Calculated properties

According to PET-OMAD-S (machine-learned potential), HgCd3SSeTe2 (Cm) has a bulk modulus of 46 GPa.
According to PBEsol, Al2Ga3AsSb4 (Imm2) has a bulk modulus of 55 GPa.
At the PET-MAD-S 1.6 (machine-learned potential) level, ordered Cs0.5K0.5Br (R-3m) shows a bulk modulus of 12 GPa.
At the PET-OMat-S (machine-learned potential) level, Al6P5Sb (P3m1) shows a bulk modulus of 73 GPa.